DFT results

At the r2SCAN+rVV10 level, Sc₄GeS₂ (space group R3̄m) shows an average volume per atom of 19.9 Å³ per atom.

According to r2SCAN meta-GGA, ordered Mg₀.₈Hg₀.₂S (space group R3m) has an ion-clamped dielectric constant (r²SCAN) of 4.47.